Computed values

PBEsol, with HSE06's band energies run on anatase TiO2 in I41/amd finished: n-type weighted mobility μn(md*/m0)^(3/2) = 140 cm²/Vs, product of the hole mobility and the 3/2 power of the relative DOS effective mass = 170 cm²/Vs, basal-plane hole mobility (tetragonal, trigonal or hexagonal crystal) = 17 cm²/Vs, electron mobility along [001] (tetragonal) or [0001] (trigonal or hexagonal) = 39 cm²/Vs, ambipolar charge-carrier mobility (μ_amb) = 38 cm²/Vs
r²SCAN run on CaMnB4 in P4/mmm, No. 123, (201) slab finished: E_surf = 1.98 J m-2